[DD-RSH-CAM] 2H-WSe₂, substitutional Cu on the W site (Cu_{W}): distance from the Cu atom to its nearest neighbour, Se (charge 0) = 2.43 Å, displacement of the Cu atom from the lattice site (charge 0) = 0.32 Å, distance from the Cu atom to its nearest neighbour, Se (charge -1) = 2.43 Å, displacement of the Cu atom from the lattice site (charge -1) = 0.36 Å, distance from the Cu atom to its nearest neighbour, Se (charge -2) = 2.43 Å, displacement of the Cu atom from the lattice site (charge -2) = 0.32 Å
[r2SCAN+rVV10] monoclinic As₂Se₃, interstitial Cu (Cuᵢ): distance from the Cu atom to its nearest neighbour, Se (charge +1) = 2.38 Å, distance from the Cu atom to its nearest neighbour, As (charge -1) = 2.33 Å